Crystal & Symmetry & Functional & Remark & Result & measured \\
\hline
Tl2PbSn & P4mm & r2SCAN+rVV10 & - & heat of formation 0.0 eV per atom & - \\
Y2Ru5ZnB2 & P4/mbm & r2SCAN & - & average QTAIM charge of Y 1.61 e; average QTAIM charge of Ru -0.50 e; average QTAIM charge of Zn 0.04 e; average QTAIM charge of B -0.38 e & - \\
V5Co & Cmmm & r2SCAN & - & nearest-neighbour V–Co distance 2.49 Å; dNN(V–V) 2.52 Å & - \\
MoCrMn4 & F-43m & r2SCAN & - & V/N 14 Å³/atom & - \\
YTa6Sn6 & P6/mmm & r2SCAN & - & dNN(Ta–Ta) 2.87 Å; nearest-neighbour Ta–Sn distance 2.91 Å; nearest-neighbour Y–Sn distance 3.16 Å & - \\
Ti2FeCo2IrAl2 & P-4m2 & r2SCAN & - & net magnetization 0.0 μB/atom & - \\
YbBe2H6 & P-1 & r2SCAN & - & small-sphere absorption in water over the 400–700 nm range 6.4 μm²/μm³; small-sphere absorption in water over the 700–1350 nm range 6.2 μm²/μm³ & - \\
Bi3TeBr7 & P3m1 & r2SCAN with spin–orbit coupling & - & r2SCAN Eg w/ SOC 1.54 eV & - \\
Ni3Zn2As & R-3m & r2SCAN & - & average QTAIM charge of Ni -0.17 e; average QTAIM charge of Zn 0.43 e; average QTAIM charge of As -0.35 e & - \\
BaCaSi & Pnma & r2SCAN shifted to the HSE06 gap & - & long-wavelength index of refraction 3.69; high-frequency dielectric constant 13.6; n at 589 nm 3.79; long-wavelength birefringence 0.114; optical anisotropy Δn (589 nm) 0.763; direct absorption onset at α = 1 μm⁻¹ 0.69 eV & - \\
ErZnSn2 & P4/nmm & r2SCAN & - & Er 5d orbital occupancy per atom 2.5; DOS-weighted average of E − EF over occupied Er 5d states -2.45 eV; Zn 3d orbital occupancy per atom 10; DOS-weighted average of E − EF over occupied Zn 3d states -7.79 eV; Sn 5s orbital occupancy per atom 1.5; DOS-weighted average of E − EF over occupied Sn 5s states -7.42 eV & - \\
K2TmPuO6 & Fm-3m & HSE06 & 4f levels left out & theoretical direct gap Eg^dir 3.14 eV & - \\
MgCo6As2P2 & Amm2 & r2SCAN & - & N_3d(EF) of Co in states/(eV·Co atom) 0.51; N_4s(EF) of As in states/(eV·As atom) 0.017; N_4p(EF) of As in states/(eV·As atom) 0.17; N_3p(EF) of P in states/(eV·P atom) 0.14 & - \\
InSb & P42/mnm & r2SCAN+rVV10 & - & theoretical direct gap Eg^dir 0.18 eV; theoretical Eg (with SOC) 0.00 eV & InSb (cubic, F-43m): band gap = 0.18 eV (300 K); InSb (sphalerite, F-43m): band gap = 0.17 eV (300 K, direct) \\
Cs2BiInBr6 & P21/c & r2SCAN shifted to the HSE06 gap with spin–orbit coupling & - & n (E ∥ a, λ = 589 nm) 2.02; refractive index at 589 nm for light polarized along b 2.13; index of refraction at 589 nm for light polarized perpendicular to the ab-plane 2.45 & - \\
CoNiSi4 & R-3m & r2SCAN & - & reflection dip wavelength λ_dip 700 nm; reflectivity at the dip wavelength 28 % & - \\
V5Mo4Cr & P4/mmm & r2SCAN & - & resistivity × MFP, worst axis 10.1 ×10⁻¹⁶ Ω m²; degree of transport spin polarisation 4 % & - \\
CaRhAs2 & P4/nmm & r2SCAN & - & small-sphere absorption in water over the 400–700 nm range 22 μm²/μm³; small-sphere absorption in water over the 700–1350 nm range 4.5 μm²/μm³ & - \\
RhIrP6 & C2/m & r2SCAN & - & CIELAB lightness L* 70; CIE 1976 a* coordinate -1; CIELAB b* (+ yellow, − blue) -4; C*ab 4 & - \\
BaTmNpO6 & P-31c & r2SCAN & - & in-plane (ab) hole effective mass 5.7 m_e; m*h,∥c 3.0 m_e & - \\
Y2PtAs2 & P63mc & r2SCAN & metallic, and in good metals electrons carry most of the heat & B/G 2.25; compressional wave velocity 4.52 km/s; S-wave velocity VS 2.39 km/s; average speed of sound 2.67 km/s; θD 283 K; minimal lattice thermal conductivity (k_min) 0.65 W/(m·K) & - \\
Sr3In2Sn4 & C2/m & HSE06 & - & theoretical band gap Eg 0.0 eV & - \\
Sc3AsP & Pmmn & r2SCAN & - & heat of formation -1.3 eV per atom & - \\
Rb2GeW3O12 & C2 & r2SCAN & - & n-type DOS effective mass 7.7 m_e; effective DOS Nc (T = 300 K) 5.4e+20 per cm³; splitting between the lowest and second-lowest conduction bands 0.52 eV; hole effective mass 2.6 m_e; density-of-states mass md* for holes 3.2 m_e; VB effective density of states at 300 K 1.5e+20 per cm³ & - \\